{"formula": "amorphous Ga-Zn oxide (Ga:Zn = 1:5)", "case": "Ga atom (bonded to 4 O and 1 H; to 5 O without the defect; 1.83 Å from the defect) at an O vacancy holding one H (charge -1; as H on metal; the missing O was bonded to 1 Ga and 3 Zn; nearest metals Zn at 1.6 Å, Zn at 2.2 Å, Zn at 2.2 Å, Ga at 2.3 Å and Zn at 3.3 Å)", "xc": "HSE06 on r2SCAN geometries", "remark": "such values missed their lab check; a learned potential made the glass; it may ionize in a larger cell; metals trap two of the electrons, and in HSE06 such forms are almost never as stable as charge +1", "nuclear quadrupole coupling constant C_Q of ⁷¹Ga [MHz]": -16.6}
{"formula": "cubic Y2O3", "sg": "Ia-3", "case": "Al on Y's site next to a vacancy of O, charge +2, C1 symmetry, local vibrational mode: the 3rd highest of 3", "xc": "PBEsol at r2SCAN's lattice", "remark": "its lab check passed, but had no case like this; the structure may be metastable in r2SCAN; may lie within the host's longitudinal optical band", "vibrational frequency in the harmonic approximation [cm-1]": 611}
{"formula": "AsGa", "case": "nitrogen-gallium pair (N_As–Ga_As), charge 0, spin 1, about Cs symmetry, nucleus: As with 4 Ga at 2.44 to 2.56 Å, 3.81 Å from the atom with the most spin, mean of 2 alike", "xc": "DD-PBE0 on HSE06 geometries", "remark": "the ground state is unsure", "⁷⁵As nuclear quadrupole coupling constant [MHz]": 17.8, "spin density integrated over the atom's Voronoi cell [electrons]": 0.037}
{"formula": "H-terminated Si0.5Ge0.5(100)-(2×1) with one H per dimer atom", "case": "etch step (*Ge)2(*SiH)Ge• + IF5(g) → (*Ge)2(*SiH)GeF + IF4(g) (the dangling bond taking F from IF5), cell area 1.22 nm²", "xc": "rev-vdW-DF2//r2SCAN+rVV10", "remark": "not checked against measurements; one random arrangement of the alloy; other bonds change too", "ΔE (separated reactants → separated products) [eV]": -0.97, "energy of the adsorbed products relative to the separated reactants [eV]": -2.58, "desorption energy of the gas-phase product [eV]": 1.62}
{"formula": "loss of one H atom from adsorbed Si2H6 to the Ru(0001) surface, leaving SiH3SiH2* and H*, at a chlorine precoverage of 5.9 atoms per nm²", "case": "supercell area of 1.02 nm²", "xc": "harmonic transition-state theory on optB88-vdW//rev-vdW-DF2", "remark": "the same calculation in rev-vdW-DF2 missed its lab check on clean surfaces' barriers; an adsorbate has partly split; it may split as it lands", "log10(k1/s⁻¹), forward step, T = 200 °C": 13.0, "log10(k1/s⁻¹), forward step, T = 300 °C": 13.1, "log10(k1/s⁻¹), forward step, T = 400 °C": 13.1}
{"formula": "aminated monoclinic HfO2(001), with 3.8 bridging NH2 and 3.8 bridging OH per nm²", "case": "C atom (bonded to 2 H, O and C) of intact adsorbed EtOH, coverage 0.95 per nm²", "xc": "r2SCAN ΔSCF on r2SCAN+rVV10 geometries", "remark": "not checked against measurements; the surface is metastable, as it has a lower form", "C 1s XPS binding-energy shift from gaseous ethanol C bonded to 2 H, O and C [eV]": -0.56, "initial-state part of the C 1s shift (relative to C bonded to 2 H, O and C in gaseous EtOH) [eV]": 0.75, "final-state (screening) part of the C 1s shift (relative to C bonded to 2 H, O and C in gaseous EtOH) [eV]": -1.31}
{"formula": "gaseous Pr(phen)(S2CNEt2)3", "case": "from the solid, SG P21/c, 4 formula units in the primitive cell", "xc": "rev-vdW-DF2", "total dipole moment [D]": 6.36, "mean distance between bonded praseodymium and sulfur atoms [Å]": 2.912, "mean distance between bonded praseodymium and nitrogen atoms [Å]": 2.665}
{"formula": "bixbyite In2O3", "sg": "Ia-3", "case": "interstitial F, charge -1, C3 symmetry, local vibrational mode: the 2nd highest of 2, mostly of atoms other than the defect's F, 2-fold degenerate, in a phonon gap", "xc": "DFT-r2SCAN", "remark": "less sure, as it changed much in a smaller cell; may lie within the host's longitudinal optical band", "fraction of the mode's kinetic energy on an In atom 2.23 Å from the defect's F (3rd largest fraction among 3 such atoms)": 0.02}
{"formula": "NH2/OH/NH-terminated a-Si2N2O (1.7, 3.4 and 3.4 groups/nm², respectively)", "case": "etch step (*N)(*O)2SiF + HF(g) + H2O(g) → (*N)(*O)SiF2 + *OH + H2O(g) (HF breaking the Si-O back bond, with H2O as the proton's relay), Si bound before reaction to one F (1.59 Å), two O (1.62 and 1.62 Å) and one N (1.70 Å), of which the 1.62 Å bond breaks, 1.18 nm² in-plane cell", "xc": "r2SCAN+rVV10", "remark": "not checked against measurements; its edge-sharing tetrahedra may be unusually reactive; one patch of a glass that a learned potential made; one site of one small amorphous model; the surface is metastable, as it has a lower form", "ΔE (separated reactants → separated products) [eV]": -0.23, "energy of the adsorbed products relative to the separated reactants [eV]": -0.86}
{"formula": "La:ZrO2 in the antipolar Pbca phase, 6.25 cation% La, with compensating V_O on 1.56% of O sites", "case": "polar-phase (001) in-plane lattice, ε∥ = +2%, this phase in its lowest-energy epitaxial orientation, single quasirandom Zr30La2O63 supercell", "xc": "DFT-r2SCAN", "remark": "not checked against measurements", "smallest of the three pseudocubic lattice parameters [Å]": 4.999, "second-longest pseudocubic lattice parameter [Å]": 5.201, "longest pseudocubic axis [Å]": 5.423}
{"formula": "alpha-AlF3", "sg": "R-3c", "case": "interstitial Ar", "xc": "DFT-r2SCAN", "QTAIM charge of the Ar atom with the defect in the +1 charge state [e]": 0.36, "QTAIM charge of the Ar atom with the defect in the 0 charge state [e]": 0.01}
{"formula": "aqueous Si-H bond oxidation of SiH3-H by H2O2 (with NH3)", "case": "1 mol dm⁻³ preassociated etchant, 3 further water molecules treated explicitly, oxidation in more than one elementary step", "xc": "DLPNO-CCSD(T)/CBS//B3LYP-D4 plus ωB97M-V/SMD solvation", "remark": "this method missed its lab check", "maximum Gibbs energy rise from the reactants or any minimum to a later transition state at 25 °C [kJ mol⁻¹]": 105.8, "per-bond log10 TST rate (rate in s⁻¹) for 1 M preassociated etchant at T = 25 °C": -5.7}
{"formula": "amorphous oxide with a metal composition of In:Ga:Zn = 2:1:3", "case": "In atom (bonded to 6 O at 2.10 to 2.44 Å), pristine, quenched model 7", "xc": "LAK on r2SCAN geometries", "remark": "such values missed their lab check, which had only other elements; a learned potential made the glass", "quadrupole coupling constant C_Q of ¹¹⁵In [MHz]": 185}
{"formula": "bare Cu(100) slab", "case": "surface Cu atom (bonded to 8 Cu, and to Si of the adsorbate; level with the adsorbate-free surface's top heavy atom) beside reacted trisilylamine (split into H8NSi3 (on Cu) and H (on Cu)), surface coverage 0.99 nm⁻²", "xc": "PBEsol ΔSCF on r2SCAN+rVV10 geometries", "remark": "its lab check passed, but had no case like this; other products may be lower", "Cu 2p3/2 core-level binding energy (CLBE, Fermi-level reference, aligned to one measured peak) [eV]": 932.72, "Cu 2p3/2 binding energy shift relative to the substrate peak [eV]": -0.09}
{"formula": "amorphous InGaO_x (In/Ga = 2/1)", "case": "O atom (bonded to 3 In and 1 Ga; 3.21 Å from the defect) at an O vacancy holding one H (charge +1; as H on metal; the missing O was bonded to 2 In and 2 Ga; nearest metals Ga at 2.0 Å, In at 2.0 Å, In at 2.2 Å, Ga at 2.5 Å and Ga at 3.7 Å)", "xc": "LAK on r2SCAN geometries", "remark": "such values missed their lab check; a learned potential made the glass", "C_Q (e²qQ/h) of ¹⁷O [MHz]": 2.03}
{"formula": "Ti(NMe2)4 adsorbed on hydroxylated β-Ga2O3(010), with 5.8 terminal OH and 5.8 bridging OH per nm²", "case": "coverage 0.73 per nm², reacted: TiC8H25N4 (with H from the surface, on O)", "xc": "RPBE-D3//r2SCAN+rVV10", "remark": "not checked against measurements; other products may be lower", "energy change on reactive adsorption of the gas-phase molecule (negative if exothermic) [eV]": -1.50}
{"formula": "bilayer of GaSe-type GaInSe2 (Se-Ga-In-Se from the bottom) on GaSe-type GaInSe2 (Se-In-Ga-Se from the bottom) midway between AbbA BccB and AbbA CaaC stacking", "case": "stacking sequence read from the bottom up, capital letters denote anions", "xc": "r2SCAN+rVV10", "remark": "not checked against measurements", "total energy relative to the AbbA BccB-stacked bilayer [meV per unit cell]": 17.23, "vdW gap d_vdW (atomic plane to atomic plane) [Å]": 3.361}
{"formula": "V_O carrying 2 extra H atoms near the amorphous SiO2/orthorhombic Hf0.5Zr0.5O2(100) interface", "case": "depth in a-SiO2 = 1.9 Å, relative to interface 1", "xc": "HISS", "remark": "one site in one model; shallow levels aren't counted; the passivant doesn't stay bonded at the defect; the defect moves or rebonds away from this site", "thermodynamically stable charge state at EF = E_VBM of orthorhombic Hf0.5Zr0.5O2 [e]": 4, "lowest-formation-energy charge state at the CBM of orthorhombic Hf0.5Zr0.5O2 [e]": -2}
{"formula": "wurtzite GaN with Ca on 16.7% of the cation sites and Si on 16.7% of the cation sites", "case": "(0001) film at 0% biaxial strain, one quasi-random Ga32Ca8Si8N48 cell", "xc": "DFT (LDA)", "remark": "not checked against measurements", "open-circuit longitudinal sound velocity along the c axis [km/s]": 7.61}
{"formula": "amorphous oxide with a metal composition of In:Ga:Zn = 4:1:1", "case": "O atom (bonded to 2 In, 1 Ga and 1 Zn at 2.00 to 2.24 Å), pristine, quenched model 6", "xc": "LAK on r2SCAN geometries", "remark": "such values missed their lab check; a learned potential made the glass", "C_Q (e²qQ/h) of ¹⁷O [MHz]": -3.02}
{"formula": "tetragonal BaTiO3", "sg": "P4mm", "case": "Mn on Ba's site", "xc": "r2SCAN with HSE06 band edges", "remark": "the perfect host is probably unstable at 0 K; a further charge may be stable; a lower state may be missing; this method missed its lab check", "minimum stable charge state [e]": 0.00}
{"formula": "tetragonal SrTiO3", "sg": "I4/mcm", "case": "Na on Sr's site next to Sc on Ti's site, charge -1, spin 1/2, about C1 symmetry", "xc": "r2SCAN on HSE06 geometries", "remark": "this charge is never the stable one; some of the distortion may be the host's own", "total spin population on the Na atoms [electrons]": 0.00, "total spin population on the O atoms [electrons]": 1.09, "total spin population on the Sc atoms [electrons]": 0.00, "total spin population on the Sr atoms [electrons]": -0.01, "total spin population on the Ti atoms [electrons]": -0.07}
{"formula": "Ru/Si-terminated CsCl-type RuSi(110) precovered with 14.4 Si per nm², with N(CH3)2 adsorbed", "case": "supercell area of 0.97 nm²", "xc": "rev-vdW-DF2", "remark": "this method missed its lab check on clean surfaces; the surface itself rearranges", "formation energy relative to CH4(g), NH3(g) and H2(g) [eV]": 1.05, "adsorption energy penalty vs. the clean surface (positive = weaker binding) [eV]": -0.44}
{"formula": "interstitial O near the interface of Al2O3 on Si(001)", "case": "0.5 Å into the amorphous Al2O3 from interface 2, the lower (001) face of Si against Al2O3, bonded to 2 Si at charge 0, bonded to 3 Al at charge -2", "xc": "TASK", "remark": "one site in one model; includes a wider rearrangement of the stack; the defect moves or rebonds away from this site; not converged with the cell's size; its depth differs with its charge; the same calculation in HSE06 missed its lab check", "ε(0/-2) − E_VBM, Si [eV]": 0.23}
{"formula": "amorphous GaZnO_x (Ga/Zn = 1/2)", "case": "Ga atom (neighbours O at 1.85, 1.90 and 1.92 Å; nearest metal Zn at 2.87 Å; 1.64 Å from the defect) with the most spin in its sphere at an O vacancy (charge +1; the missing O was bonded to 1 Ga and 2 Zn; nearest metals Ga at 1.6 Å, Zn at 1.9 Å, Zn at 2.1 Å, Ga at 2.9 Å and Zn at 3.4 Å)", "xc": "HSE06 on r2SCAN geometries", "remark": "not checked against measurements; a learned potential made the glass; this method's Ga and In couplings were 30 to 70% too small in two measured radicals; the isotropic part lacks core polarization; this form is never the stable one in HSE06", "Fermi contact term of the ⁶⁹Ga nucleus [MHz]": 2540, "smallest-magnitude principal value of the ⁶⁹Ga hyperfine tensor [MHz]": 2462, "⁶⁹Ga HFC tensor principal value of intermediate magnitude [MHz]": 2463, "gallium-69 principal hyperfine parameter A of largest magnitude [MHz]": 2696}
{"formula": "transfer of one hydrogen atom from N2H4* to the surface, leaving NH2NH*, on Ir(111) initially covered with 1.9 EtCp groups/nm²", "case": "supercell area of 1.61 nm²", "xc": "harmonic transition-state theory on r2SCAN+rVV10//rev-vdW-DF2", "remark": "the same calculation in rev-vdW-DF2 missed its lab check on clean surfaces' barriers; any barrier to entering the layer is left out", "log10 of the unblocked reaction probability per gas-surface encounter at 300 °C (no blocking by the layer)": 0.0}
{"formula": "amorphous InZnO_x (In/Zn = 1/3)", "case": "O atom (bonded to 4 Zn; 2.96 Å from the defect) at interstitial H (charge +1; as a hydroxyl; nearest metals Zn at 2.3 Å, Zn at 2.5 Å, In at 2.8 Å, In at 2.8 Å and In at 3.0 Å)", "xc": "HSE06 on r2SCAN geometries", "remark": "such values missed their lab check; a learned potential made the glass; includes a lasting rearrangement of the glass", "C_Q (e²qQ/h) of ¹⁷O [MHz]": -2.76}
{"formula": "PtAl", "sg": "P213", "case": "free-standing 2.1 nm diameter [100] nanowire, 116 atoms per repeat, as Al58Pt58", "xc": "PBEsol on rescaled r2SCAN geometries", "density of states at the Fermi level [states/(eV atom)]": 0.356}
{"formula": "amorphous GaZnO_x (Ga/Zn = 5/1)", "case": "O atom (bonded to 2 Ga and 1 Zn; 2.73 Å from the defect) at interstitial H (charge +1; as a hydroxyl; nearest metals Ga at 2.3 Å, Zn at 2.3 Å, Ga at 2.6 Å, Ga at 2.7 Å and Ga at 2.8 Å)", "xc": "HSE06 on r2SCAN geometries", "remark": "such values missed their lab check; a learned potential made the glass; includes a lasting rearrangement of the glass", "C_Q (e²qQ/h) of ¹⁷O [MHz]": -3.00}
{"formula": "a-Si3N4 surface model with NH2 and NH terminations (areal densities of 4.3 and 4.3 nm⁻², respectively)", "case": "band of the antisymmetric N-H stretch of weakly hydrogen-bonded NH2 bonded to Hf and Si (one mode per cell) at the reacting site after the step N-H* + HfCl4 → N-HfCl3* + HCl, 1.2 nm² surface cell", "xc": "rev-vdW-DF2", "remark": "such values missed their lab check in r2SCAN+rVV10; one small patch, and a learned potential made the glass; the product may have lower forms", "vibrational frequency in the harmonic approximation [cm-1]": 3427}
{"formula": "amorphous GeO2", "case": "one He atom, at one cell's bottleneck, in a ring of 8 Ge and 8 O atoms, centred 1.98 Å from the nearest atom of the undisturbed glass, closest contact He to O 2.28 Å", "xc": "transition-state theory on r2SCAN+rVV10", "remark": "not checked against measurements; a learned potential made the glass; uncertain by an order of magnitude or more; a real film may be far more permeable", "log10 permeability coefficient (mol m⁻¹ s⁻¹ Pa⁻¹) for that cell at 25 °C, dilute gas": -20.5, "log10 permeability coefficient (mol m⁻¹ s⁻¹ Pa⁻¹) for that cell at 200 °C, dilute gas": -17.6, "log10 permeability coefficient (mol m⁻¹ s⁻¹ Pa⁻¹) for that cell at 400 °C, dilute gas": -16.2}
{"formula": "diamond cubic Si", "sg": "Fd-3m", "case": "S on Si's site next to interstitial F, charge 0, spin 1/2, about Cs symmetry, nucleus: Si with 4 Si at 2.36 to 2.37 Å, 8.06 Å from the atom with the most spin", "xc": "PBEsol on HSE06 geometries", "remark": "probably depends on the cell's size; sensitive to the k-mesh", "spin density integrated over the atom's Voronoi cell [electrons]": 0.006}